Simulation summary

Sn4Se3Te, atomically thin sheet, biaxially strained in plane by +1.5% / GGA-PBEsol / ionization energy: 4.29 eV
TiS2, atomically thin sheet / rSCAN / ionization energy: 6.16 eV
Ge2S3Se, sheet / r²SCAN / ionization energy: 6.13 eV
SnGeS3, atomically thin sheet, biaxially strained in plane by +1% / GGA-PBEsol / ionization energy: 5.58 eV
InSbSiTe4, atomically thin sheet, constrained to the InSbGeTe4 lattice / HSE06@PBE (remark: doubtful) / ionization energy: 4.67 eV
WMoO6, atomically thin sheet / r²SCAN (remark: doubtful) / ionization energy: 9.15 eV
GeSb2Te4, atomically thin sheet, +2% uniaxial strain along the shortest lattice vector, other dimensions fixed / DFT-LDA (remark: doubtful) / ionization energy: 5.31 eV
SnO2, atomically thin sheet / r²SCAN / ionization energy: 8.73 eV
ZnCl2, atomically thin sheet / GGA-PBEsol / ionization energy: 7.72 eV
InSe, atomically thin sheet / DFT-LDA / ionization energy: 6.21 eV
B2NSb, sheet, +1.5% biaxial strain in its plane / GGA-PBEsol / ionization energy: 4.56 eV
Bi2O2ClBr, sheet, -1% biaxial strain in its plane / DFT-LDA / ionization energy: 7.57 eV